Computed values

Crystal; Case; Functional; Remark; Result
CH3CHC(O)CHCHCCH adsorbed on the Mo(110) surface; -; rev-vdW-DF2; this method missed its lab check; formation energy w.r.t. CH4(g) + H2O(g) + H2(g) 4.21 eV
OBO adsorbed on the Ru(10-15) surface; -; rev-vdW-DF2; this method missed its lab check; formation energy w.r.t. H2O(g) + BH3(g) + H2(g) -3.67 eV
substitutional fluorine impurity (F_O) in amorphous InGaZnO4; n-type limit (EF at the CBM), chemical potentials set by ½F2 and ½O2, original first shell of the O site: Ga at 1.83 Å, Zn at 1.93 and 1.96 Å; HSE06 (relaxed in HSE06); "a learned potential made the glass; not checked against measurements; one site in one model"; defect formation energy, q = +1 -0.82 eV